{"formula": "initially bare CoSi2(111), ending in a Si-Co-Si trilayer, after adsorbing 8.2 H per nm²", "case": "removal of one surface atom as SiH4(g), 1.10 nm² cell", "xc": "r2SCAN+rVV10", "remark": "not checked against measurements; an upper bound", "removal energy at the easiest site found, with any ligands taken from the surface [eV]": 3.89}
{"formula": "Al_Ru in a-Ru72B28", "case": "mean over sites", "xc": "r²SCAN", "remark": "a learned potential made the glass", "Bader charge of Al [e]": 2.16, "Bader volume of Al [Å^3]": 4.6, "μ(Al) [μB]": 0.0, "shortest Al–X distance (X = any atom) [Å]": 2.28}
{"formula": "amorphous InGaZnO4", "case": "O atom (bonded to 1 In, 2 Ga and 1 Zn; 2.58 Å from the defect) at an O vacancy holding one H (charge +1; as H on metal; the missing O was bonded to 2 In and 1 Ga; nearest metals Ga at 1.8 Å, In at 2.2 Å, In at 3.0 Å, Ga at 3.7 Å and Ga at 3.7 Å)", "xc": "LAK on r2SCAN geometries", "remark": "such values missed their lab check; a learned potential made the glass; the sign means little, as η is near 1", "¹⁷O quadrupolar coupling constant C_Q [MHz]": -3.63}
{"formula": "clean Ru(0001) single-crystal surface", "case": "ordered monolayer of the thiol C4H10S (R-SH → RS* + ½ H2, R = butyl), 3.97 molecules per nm², 1 per cell", "xc": "rev-vdW-DF2", "remark": "this kind of calculation missed its lab check", "adlayer thickness from the outermost atom of the uncoated surface to that of the adsorbates, disregarding hydrogen [Å]": 5.5}